Simulation summary

* Nb3Ru5Ir4 [Pmmm, #47]: r2SCAN meta-GGA energy of formation -0.42 eV per atom
* Au7Cu2In2 [Immm, #71]: r2SCAN meta-GGA energy of formation -0.11 eV per atom
* TaNi3AlGa [P4mm, #99]: r2SCAN meta-GGA energy of formation -0.42 eV per atom
* Sr2AuAl [R3m, #160]: MS-PBEl energy of formation -0.50 eV per atom
* Ti7Ni [Im-3m, #229]: HSE06 hybrid DFT energy of formation 0.14 eV per atom
* In2SeS [P21/m]: MS-PBEl (remark: doubtful: it includes the strain energy of another functional's geometry) energy of formation -0.49 eV per atom
* Fe3CoNi4 [P4/mmm]: GGA-PBEsol energy of formation -0.04 eV per atom
* Hf3Ru2Ni [I4/mmm, #139], I4/mmm atomic arrangement with 56% mixed pairs: HSE06 hybrid DFT (remark: doubtful: it includes the strain energy of another functional's geometry) energy of formation -0.75 eV per atom
* Ti3Fe4Sn [P4/mmm, #123]: SevenNet-l3i5 (machine-learned potential) energy of formation -0.38 eV per atom
* KTaN2 [Fd-3m, #227]: PET-OMAD-S (machine-learned potential) energy of formation -0.89 eV per atom
* VCo7 [P-6m2, #187]: optB86b-vdW (remark: doubtful: it includes the strain energy of another functional's geometry) energy of formation -0.06 eV per atom
* Pd4Al [I4/m, #87]: DFT-LDA (remark: doubtful: it includes the strain energy of another functional's geometry) energy of formation -0.51 eV per atom